Computed values

crystal & space group & system & functional & remark & result \\
\hline
single Au adatom at a triangular-microfacet step edge (B step) on the (0001) face of Os & - & - & r2SCAN+rVV10 & - & E(step foot) − E(terrace) -0.526 eV \\
bixbyite indium(III) oxide & Ia-3 & Mg–N defect pair (Mg(In)–N(O)), charge +1, C1 symmetry, local vibrational mode: the 2nd highest of 2, in a phonon gap & r2SCAN & may lie within the host's longitudinal optical band & fraction of the mode's kinetic energy on one O atom 1.38 Å from the defect N atom 0.19; kinetic energy distribution (KED) fraction for the Mg atom in the defect 0.15; squared amplitude of the normalized mass-weighted eigenvector on an In atom close to the defect 0.07; fraction of the mode's kinetic energy on one O atom 2.01 Å from the defect Mg atom 0.07; fraction of the mode's kinetic energy on one In atom 2.29 Å from the defect N atom 0.04 \\
an O vacancy near the interface of amorphous HfO2 on monolayer WSe2 & - & 6.3 Å into the amorphous HfO2 from interface 1, total charge 0, reaction: among the atoms of the O vacancy + H2, a step that breaks Hf-O, Hf-O, Hf-O and Hf-H and forms Hf-H and Hf-O & RPBE & one path at one site in one model; the H2 is bound to the site; not checked against measurements & EFS relative to neutral site + H₂(g) -0.77 eV \\
Al-substituted Pbca ZrO₂ (antipolar orthorhombic), Al/(all cations) = 12.5%, compensating O vacancy site fraction = 3.12% & - & film constrained in plane to the (001) net of the polar phase, biaxially strained by +2%, own lowest-energy orientation, alloy modeled by one Zr₂₈Al₄O₆₂ SQS & HSE06 on r2SCAN+rVV10 geometries & not checked against measurements & energy difference ΔE w.r.t. the monoclinic (m) film 124.0 meV per formula unit \\
β-silicon carbide & - & Ni on the Si site (Ni(Si)), 3C polytype, charge 0, spin 1, about Cs symmetry, nucleus: Si with 4 C at 1.88 to 1.90 Å, 3.09 Å from the atom with the most spin & DD-PBE0 on HSE06 geometries & - & site spin magnetisation (Voronoi-cell integration) 0.004 electrons \\
rutile titania & P4₂/mnm & Mo on the Ti site (Mo(Ti)), charge 0, spin 1, about C2h symmetry, nucleus: Ti with 6 O at 1.93 to 1.98 Å, 3.58 Å from the atom with the most spin, mean of 2 alike & r2SCAN on HSE06 geometries & not checked against measurements & ⁴⁷Ti quadrupolar coupling constant -12.5 MHz \\
IGZO (InGaZnO₄) & P2/m & Sn–vacancy defect pair (Sn(Ga)–v(Ga)), cation-ordered cell, M = 1 μB at charge +1, M = 2 μB at charge 0, metastable structure in charge state +1 & HSE06 & may be a broken-symmetry spin state; one charge is never the lowest (negative U); the spin is unsure & ΔQ in the one-dimensional configuration coordinate diagram (+1/0) 2.93 amu^½ Å; largest atomic displacement between the +1 and 0 charge states 0.15 Å \\
hydroxylated α-cristobalite SiO₂(101) (single silanols, 4.9 OH/nm²) & - & band of the antisymmetric Hf-Cl stretch of Cl bonded to Hf (one mode per cell) at the reacting site before the step O-HfCl3* + iPrOH → O-HfCl2(OiPr)* + HCl (earlier: HfCl4 binds at O-H and loses Cl as HCl), 1.6 nm² surface cell & PBEsol & such values missed their lab check in r2SCAN+rVV10; less sure, as it couples to atoms that were held & harmonic normal-mode frequency 348 cm^-1 \\
amorphous Si₃₆O₇₅H₆ cell representing SiO₂ with one OH per six silicon atoms & - & reaction Si-O + HBr → Si-Br + H-O of one molecule with one Si-O bond, a single typical 1.61 Å bond between the attacked Si (bound to 4 O) and the leaving O (bound to 2 Si, bond angle 170°) & r2SCAN+rVV10 & this method missed its lab check on reaction energies; the glass is a bond-switching model; the attacked bond doesn't fully break & reaction free energy ΔG (T = 25 °C, p = 1 bar for each gas) 1.87 eV; reaction free energy ΔG (T = 400 °C, p = 1 bar for each gas) 2.47 eV; reaction free energy ΔG (T = 900 °C, p = 1 bar for each gas) 3.23 eV \\
w-Al₀.₆₇Sc₀.₃₃N(0001) capacitor (Mo(110) electrodes, shorted, V = 0) & - & 8 cation planes thick, ordered alloy with zigzag chains of the rarer cation, bcc Mo strained to fit the film, abrupt single-domain model, with Nb in place of the metal of the electrode's first plane at its top interface, polarized away from the top interface & r2SCAN+rVV10 & the same calculation in HSE06 missed its lab check & electron Schottky barrier height with polarization pointing away from the interface 0.68 eV; electron barrier height for polarization directed toward the interface 1.46 eV; φBp at the interface where P points from the electrode into the film 2.68 eV; φBp at the interface where P points from the film into the electrode 1.90 eV \\
C replacing Hf near the interface of an amorphous HfO₂ layer on amorphous InGaZn₄O₇ & - & at a depth of 1.2 Å in amorphous HfO₂ from interface 1, 5-fold coordinated by O & HSE06 & one site in one model & integrated spin density in charge state +1 1 Bohr magnetons; shortest interatomic distance from the C atom to a bonded neighbour, O, charge state +1 1.251 Å; q_IAO(C), charge state +1 0.75 e; largest atomic Hirshfeld spin population, on O, charge state +1 0.72 Bohr magnetons \\
B diffusion along the coincidence interface of Mo(001) with TiN(001) & - & near-coincidence 8:9 cell, rotated through 45°, TiN layer under -0.7% and -0.7% in-plane strain & r2SCAN & this method missed its lab check; an idealized interface & diffusion barrier of interstitial B along [010] 1.55 eV; diffusion barrier of interstitial B along [-100] 1.55 eV \\